DFT results

| formula | system | functional | remark | result |
|---|---|---|---|---|
| amorphous Al2O3 surface bearing 7.2 OH groups per nm² | reaction HfCl4 → HfCl3* + Cl*, slab cell with a surface area of 1.11 nm² | HSE06-D3(BJ)//r²SCAN+rVV10 | r2SCAN+rVV10 missed its lab check on barriers; includes a surface proton's move; one patch of a glass that a learned potential made; other bonds change too; the slab has a lower form | activation energy Ea referenced to the adsorbed state 0.20 eV |
| amorphous Si2N2O with 1.7 NH2, 3.4 OH and 3.4 NH per nm² | reaction O-H* + BCl3 → O-BCl2* + HCl, 1.18 nm² cell | HSE06-D3(BJ)//r²SCAN+rVV10 | r2SCAN+rVV10 missed its lab check on barriers; a lower path may exist; a proton moves first, over the path's highest saddle; includes a surface proton's move; its edge-sharing tetrahedra may be unusually reactive; one patch of a glass that a learned potential made; the slab has a lower form | activation energy Ea referenced to the adsorbed state 0.33 eV |
| a-Si3N4 substrate with 4.3 NH2 and 4.3 NH per nm² after the Mo(cht)(CO)3 precursor has reacted to give surface-bound Mo(cht)(CO)2 and free CO | reaction Mo(cht)(CO)2* + H2 → MoH(CO)2(cht·H)*, slab cell with a surface area of 1.16 nm² | optB88-vdW//r²SCAN+rVV10 | not checked against measurements; a lower path may exist; its edge-sharing tetrahedra may be unusually reactive; one patch of a glass that a learned potential made; the slab has a lower form | activation energy Ea referenced to the adsorbed state 1.23 eV; ΔETS (vs. separated reactants) 1.13 eV |
| OH-terminated SiO2(101) (α-cristobalite, single silanols, 4.9 OH nm⁻²) | etch step (*CH2)SiF2(CH3) + HF(g) + NH3(g) → *CH3 + NH3(g) + SiF3(CH3)(g) (HF breaking the last Si-C back bond, with NH3 as the proton's relay), 1.63 nm² slab model | HSE06-D3(BJ)//r²SCAN+rVV10 with a ωB97M-V cluster correction | r2SCAN+rVV10 missed its lab check on barriers; a higher saddle may lie on the way; a lower adsorbed state, with the proton already passed, may exist; the saddle covers only a later part of the step | forward barrier from the adsorbed state 1.52 eV |
| otherwise H-terminated Ge(001)-(2×1) | reaction SnH4(g) → SnH3* + H* (dissociative adsorption) at the two atoms of one dimer (bare Ge and bare Ge), lateral cell area of 2.56 nm² | r²SCAN+rVV10 | this method missed its lab check on barriers | Ea (relative to the adsorbed state) 0.20 eV; relative energy of the transition state (zero = separated reactants) -0.36 eV; backward reaction barrier 1.70 eV; energetic span of the reaction path (largest rise from any state to a later one) 0.20 eV |
| 2×1-reconstructed Si0.5Ge0.5(100) surface, one H per dimer atom | etch step (*Si)GeF3 + HF(g) → *SiH + GeF4(g) (HF breaking the last Ge-Si back bond; once the site has reacted with 2 HF), initial bond lengths at one Ge site: Ge–F 1.72, 1.74, 1.74 Å, Ge–Si 2.39 Å, cell area 1.22 nm² | rev-vdW-DF2//r²SCAN+rVV10 | r2SCAN+rVV10 missed its lab check on barriers; a lower path may exist; one random arrangement of the alloy | activation energy Ea, referenced to the adsorbed state 1.99 eV; apparent activation barrier relative to the separated reactants 1.63 eV; reverse barrier from the adsorbed products 1.54 eV |
| GaN(10-10), with one F on each top Ga and one H on each top N | etch step *GaF + *N + HF(g) + H2O(g) → *GaF-F + *N-H + H2O(g) (HF splitting its H-F bond over GaF and N, with H2O as the proton's relay), 0.99 nm² cell | ωB97M-V//r²SCAN+rVV10 | not checked against measurements | activation energy Ea, referenced to the adsorbed state 2.41 eV; apparent activation barrier relative to the separated reactants 1.20 eV; reverse barrier from the adsorbed products 0.26 eV |
| Cl-covered Si(110) | reaction GeH4(g) + Cl* → GeH3* + HCl(g) (exchange with a surface group; the two bonds swap partners) at a surface Si atom, 1.25 nm² cell | ωB97M-V//r²SCAN+rVV10 | not checked against measurements; includes the strain of a crowded layer | Ea (relative to the adsorbed state) 3.70 eV; relative energy of the transition state (zero = separated reactants) 3.50 eV; reverse barrier from the adsorbed products 0.72 eV |
| clean TiN (100) facet | reaction Hthd → C11H19O2* + H* (by C-H scission, with the H going to the surface's N; Hthd = 2,2,6,6-tetramethyl-3,5-heptanedione (enol)), slab cell with a surface area of 1.78 nm² | rev-vdW-DF2//r²SCAN+rVV10 | r2SCAN+rVV10 missed its lab check on barriers | activation energy Ea referenced to the adsorbed state 1.93 eV; ΔETS (vs. separated reactants) 0.12 eV |
| clean GaAs(001)-c(4×4)β surface | reaction Al(CH3)3(g) → Al(CH3)2* + CH3* (dissociative adsorption) at the two atoms of one dimer (bare As and bare As), mid-block dimer, 1.28 nm² periodic cell | RPBE//r²SCAN+rVV10 | r2SCAN+rVV10 missed its lab check on barriers | Ea (relative to the adsorbed state) 1.63 eV; relative energy of the transition state (zero = separated reactants) 1.75 eV; backward reaction barrier 1.67 eV; energetic span of the reaction path (largest rise from any state to a later one) 1.75 eV |
| otherwise H-covered 4H-SiC(000-1) with bilayer steps | reaction C2H4(g) → C2H4* (addition to dangling bonds; one C atom bonds to the bare site) at a bare Si atom at a step's edge, a neighbouring Si bears H, 2.62 nm² cell | r²SCAN+rVV10 | this method missed its lab check on barriers; no saddle was found | barrier height with respect to the start of the path 0.00 eV |
| pristine Cu(111) | reaction FC6H4NH2 → C6H5FN* + H* (by N-H scission), slab cell with a surface area of 0.88 nm² | RPBE//r²SCAN+rVV10 | r2SCAN+rVV10 missed its lab check on barriers | activation energy Ea referenced to the adsorbed state 2.00 eV; ΔETS (vs. separated reactants) 2.42 eV |
| clean (110)-oriented InAs surface | reaction Si (adatom) + In (top layer) → Si (top layer) + In (adatom) (an adatom's exchange into the top layer), lateral cell area of 1.57 nm² | HSE06-D3(BJ)//r²SCAN+rVV10 | not checked against measurements | forward activation energy 0.47 eV; backward reaction barrier 1.61 eV |
| AlN(10-10) with full NH2 coverage of the surface Al sites and full H coverage of the surface N sites (one per site) | reaction N-AlCl2* + N2H4 → N-AlCl(NHNH2)* + HCl (co-reactant's ligand exchange; following N-H* + AlCl3 → N-AlCl2* + HCl; the grafted Al is bonded to one N and two NH2 of the surface), lateral cell area of 0.93 nm² | rev-vdW-DF2//r²SCAN+rVV10 | r2SCAN+rVV10 missed its lab check on barriers; a higher saddle may lie on the way | Ea (relative to the adsorbed state) 0.84 eV; relative energy of the transition state (zero = separated reactants) 0.22 eV; backward barrier from an intermediate 0.65 eV; energetic span δE, max(Ej − Ei) with state j after state i, desorption included 1.85 eV |
| pristine W(110) | reaction Si(nPr)(OMe)3 → C6H15O3Si* + H* (by C-H scission; Si(nPr)(OMe)3 = trimethoxy(propyl)silane), slab cell with a surface area of 1.13 nm² | RPBE//r²SCAN+rVV10 | r2SCAN+rVV10 missed its lab check on barriers; the adsorbed molecule has a nearly broken bond | activation energy Ea referenced to the adsorbed state 0.52 eV |
| Si-rich a-SiN:H with 13 at.% H (Si52N56H16 model) | reaction Si-N + NH3 → Si-NH2 + H-N of one molecule with one Si-N bond, cleavage of one typical 1.71 Å bond between the attacked Si (bonded to 1 H, 3 N) and N (bonded to 3 Si, at 115° and 118° to the cleaved bond) | rev-vdW-DF2 on r²SCAN+rVV10 geometries | barely checked against measurements; the glass is a bond-switching model; other bonds change too; probably about 0.2 eV too low, to judge by coupled cluster on molecules; includes the molecule's move from another atom, where it may react more easily; the attacked bond doesn't fully break | barrier to reaction from the molecule's energetically most favourable state beside the bond 2.29 eV |
| amorphous HfO2 with 6.7 OH groups per square nanometer | reaction O-H* + ZrCl4 → O-ZrCl3* + HCl (first ligand exchange), lateral cell area of 1.19 nm² | ωB97M-V//r²SCAN+rVV10 | r2SCAN+rVV10 missed its lab check on barriers; one patch of a glass that a learned potential made; the saddle may be that of another motion | Ea (relative to the adsorbed state) 1.40 eV; relative energy of the transition state (zero = separated reactants) -1.53 eV; reverse barrier from the adsorbed products -0.03 eV; energetic span δE, max(Ej − Ei) with state j after state i, desorption included 1.43 eV |
| strained Si0.75Ge0.25(001)-(2×1):H, lattice-matched in plane to Si (−1.0%), with the reaction site excluded from the H coverage | reaction Si2H6(g) → SiH3* + SiH3* (dissociative adsorption) at the two atoms of one dimer (bare Ge and bare Ge), lateral cell area of 2.36 nm² | rev-vdW-DF2//r²SCAN+rVV10 | r2SCAN+rVV10 missed its lab check on barriers; one random arrangement of the alloy | Ea (relative to the adsorbed state) 0.38 eV; relative energy of the transition state (zero = separated reactants) -0.02 eV; backward reaction barrier 1.88 eV; energetic span of the reaction path (largest rise from any state to a later one) 0.38 eV |
| bare Ru(0001) | reaction Ta(NtBu)(NMe2)3 → Ta(NtBu)(NMe2)2* + NMe2* (Ta(NtBu)(NMe2)3 = (tert-butylimido)tris(dimethylamido)tantalum), 1.01 nm² cell | rev-vdW-DF2//r²SCAN+rVV10 | r2SCAN+rVV10 missed its lab check on barriers; crowded by its periodic images | activation energy Ea referenced to the adsorbed state 0.37 eV; ΔETS (vs. separated reactants) -2.91 eV |
| amorphous Ta2O5 surface bearing 4.7 OH groups per nm² | reaction O-H* + Si(nPr)(OMe)3 → O-Si(nPr)(OMe)2* + MeOH (Si(nPr)(OMe)3 = trimethoxy(propyl)silane), slab cell with a surface area of 1.27 nm² | ωB97M-V//r²SCAN+rVV10 | r2SCAN+rVV10 missed its lab check on barriers; one patch of a glass that a learned potential made; the saddle may be that of another motion; the slab has a lower form | activation energy Ea referenced to the adsorbed state 1.33 eV; ΔETS (vs. separated reactants) -0.41 eV |
| amorphous ZrO2 | reaction Zr-O + NH3 → Zr-NH2 + H-O of one molecule with one Zr-O bond, at the bond with the lowest transition state found | r²SCAN+rVV10 | barely checked against measurements; a learned potential made the glass; probably about 0.2 eV too low, to judge by coupled cluster on molecules; the search is unsure in glasses with a metal; the molecule may have easier ways to react; the attacked bond doesn't fully break; includes the molecule's move from another atom, where it may react more easily | barrier to reaction from the molecule's energetically most favourable state beside the bond 0.57 eV |
| bare Mo(110) surface | reaction NMe2* → MeN=CH2* + H* (ligand's decomposition on a metal; following HNMe2 → NMe2* + H), lateral cell area of 1.12 nm² | RPBE//r²SCAN+rVV10 | - | forward activation energy 0.66 eV; backward reaction barrier 0.93 eV |